Calculated properties

Calculations on layered hexagonal (held flat) AlN with Be on 12.5% of the cation sites and Si on 12.5% of the cation sites (stress-free, one quasi-random Al36Be6Si6N48 cell) with r²SCAN+rVV10 (remark: not checked against measurements) yield a unit-cell parameter a of 3.223 Å and a unit-cell parameter c of 4.151 Å.